DFT (r2SCAN) predicts that In substituting for Sn (next to 2 Ge and 2 Si) in Sn2GeSi9 (P1) (1 in 4) (remark: doubtful) has a ΔE_sub of 0.3 eV.
DFT (r2SCAN) gives the neutral N vacancy in HfScN2 (P63/mmc) (supercell of 32 atoms) a mean outward displacement of first-shell atoms from the defect site of 0.050 angstrom and a maximum change in position of a host atom of 0.062 angstrom.
r2SCAN+D3(BJ) gives Cu2BaP2 (P4/nmm) an atomic volume of 18 Å^3/atom.
HSE06+D3(BJ) predicts that SnVW2S8 (Imm2) has an average DOS within approximately ±0.4 eV of the Fermi level of 0.136 states/eV per atom, a spin polarization P close to the Fermi level of 37.89 % and a maximum site-projected spin moment of 1.287 μ_B.
DFT (LDA) predicts that Sc replacing Ca in Sn2CaSe3 (C2/m) (site fraction 1/5) has a calculated widest gap in the density of states around EF of 0.431 eV and a calculated energy of the lowest unoccupied state relative to the highest occupied state of 0.000 eV.
hybrid DFT (HSE06) gives a neutral Sb antisite on the Al site (site 3 of 3) in ordered In0.4Al0.6As0.6Sb0.4 (Imm2) (supercell of 50 atoms) a calculated widest gap in the density of states around EF of 0.582 eV and a calculated energy of the lowest unoccupied state relative to the highest occupied state of 0.582 eV.
DFT (PBEsol) predicts that Gd substituting for Y in Y2Pt3NiGe4 (C222) (1 in 6) has a ΔE_sub of 0.0 eV.
MACE-MPA-0 (machine-learned potential) predicts that Ga2Pt4Sr (P42/mnm) has an incompressibility of 130 GPa.